Computed values

| Formula | Case | Functional | Remark | Result |
|---|---|---|---|---|
| gaseous BiCl3 | name: bismuth trichloride | B2GP-PLYP-D3(BJ)//ωB97X-D3(BJ) | not checked against measurements | vertical IE 10.78 eV; adiabatic ionization energy 10.48 eV; VEA 1.38 eV; adiabatic EA 2.32 eV; first VDE of the corresponding monoanion 3.79 eV |
| gaseous AsHCl2 | name: dichloroarsine | B2GP-PLYP-D3(BJ)//ωB97X-D3(BJ) | - | vertical IE 10.35 eV |
| gaseous MoOCl(NH2) | name: amidochlorooxomolybdenum | B2GP-PLYP-D3(BJ)//ωB97X-D3(BJ) | not checked against measurements; a ground state's spin is unsure; spin-contaminated | vertical IE 8.52 eV |
| gaseous TaCl4Br | name: bromotetrachlorotantalum | r2SCAN-D4//ωB97X-D3(BJ) | not checked against measurements | vertical IE 10.30 eV; adiabatic ionization energy 9.66 eV; VEA 2.14 eV; adiabatic EA 2.38 eV; first VDE of the corresponding monoanion 2.59 eV |